First-principles data

1. hydroxyl-terminated MgO(111) with 13.1 bridging OH groups per square nanometer, C atom (bonded to 3 H and N; C-N 1.45 Å; one of 6 alike) of intact adsorbed Hf(NMe2)4, areal coverage of 1.09 per square nanometer: PBEsol ΔSCF on r2SCAN+rVV10 geometries (remark: its lab check passed, but had no case like this) binding energy Eb of the carbon 1s level with respect to the vacuum level of the surface without adsorbates (calibrated to one measured line) 289.03 eV
2. w-AlN, hafnium-titanium pair (Hf_Al–Ti_Al), charge +1, spin 1/2, about Cs symmetry, nucleus: Al with 4 N at 1.87 to 1.90 Å, 3.17 Å from the atom with the most spin, mean of 2 alike: HSE06 (remark: the isotropic part lacks core polarization) ²⁷Al isotropic hyperfine coupling constant 9.24 MHz, ²⁷Al anisotropic hyperfine constant b (A∥ = a + 2b) 0.91 MHz
3. hydroxylated (101) surface of α-cristobalite SiO2, 4.9 OH nm⁻², all single silanols, reaction O-AlEt2* + O3 → O-AlEt(CH2CH2-OOOH)* (oxidant's insertion; following O-H* + AlEt3 → O-AlEt2* + C2H6; the grafted Al is bonded to one O and one OH of the surface), in-plane supercell area 1.63 nm²: ωB97M-V//r2SCAN+rVV10 (remark: not checked against measurements) ΔE_rxn from the separated reactants to the product -2.31 eV, reaction energy ΔE, separated reactants → product, at the most favorable site found -2.81 eV
4. RuO2 (P42/mnm, #136), rutile-type structure, shear on (010) along [001], other stresses relaxed: r2SCAN (remark: run without spin, though a magnetic state lies lower at the highest stress; past the first instability in r2SCAN) effective elastic constant of the slowest sound wave at shear strain γ = 26.2% 24.8 GPa
5. amorphous In-Zn oxide (In:Zn = 1:1), In atom (neighbours O at 2.09, 2.15, 2.18, 2.23 and 2.55 Å; H at 1.82 Å; nearest metal Zn at 2.80 Å; 1.82 Å from the defect) at an O vacancy with one H 3.4 Å away (charge -1; as H on metal; the missing O was bonded to 3 In and 1 Zn; the metals nearest to the vacant site are Zn at 1.6 Å, In at 1.9 Å, In at 1.9 Å, In at 2.8 Å and In at 3.4 Å): r2SCAN ΔSCF (remark: not checked against measurements; a learned potential made the glass; it may ionize in a larger cell; metals trap two of the electrons, and in HSE06 such forms are almost never as stable as charge +1; without the cell's charged background, about 0.2 eV higher per unit of positive charge) EB(In 3d) − ⟨EB(In 3d, defect-free film)⟩ -0.08 eV
6. amorphous SiO2 on monolayer MoS2, Mo atom (bonded to 5 S at 2.35 to 2.39 Å; 2.4 Å from the defect's centre; 3.0 Å into the monolayer MoS2 from the other interface) at an S vacancy (charge -1; spin moment 1 μB; 1.5 Å into the monolayer MoS2 from the interface) in a stack: r2SCAN ΔSCF on HSE06+D3(BJ) geometries (remark: atoms' shifts narrowly missed their lab check; one small model of the interface; the mean of any spin-split line; includes a wider rearrangement of the stack; atoms move off their sites) ΔEB(Mo 3d) relative to the same atom in the defect-free system -0.78 eV
7. clean Si(001)-2×1 capped by two atomic layers of Ge, reaction SiH4(g) → SiH3* + H* (dissociative adsorption) at the two atoms of one dimer (bare Ge and bare Ge), in-plane supercell area 2.36 nm²: transition-state theory on HSE06-D3(BJ)//r2SCAN+rVV10 (remark: r2SCAN+rVV10 missed its lab check on barriers) log10(k/s⁻¹) from the adsorbed state at 800 °C 8.3, log10(k/s⁻¹) from the adsorbed state at 1000 °C 8.9
8. oxygen vacancy (V_O) in amorphous indium antimony oxide with In:Sb = 5:1, EF at the CBM, referenced to ½O2: HSE06 (relaxed in HSE06) (remark: a learned potential made the glass; not checked against measurements) formation energy standard deviation among defect sites, charge +2 0.62 eV